Simulation summary

With hybrid DFT (HSE06), we obtain for Y on Al's site next to interstitial N in wurtzite AlN (P63mc) (charge +1, spin 1, about C1 symmetry, nucleus: Al with 5 N at 1.85 to 2.30 Å, 2.3 Å from the atom with the most spin) (remark: the isotropic part lacks core polarization) a ²⁷Al Fermi contact coupling A_iso of 4.46 MHz and an axial part b of the aluminum-27 hyperfine interaction (A∥ = A_iso + 2b) of 2.25 MHz.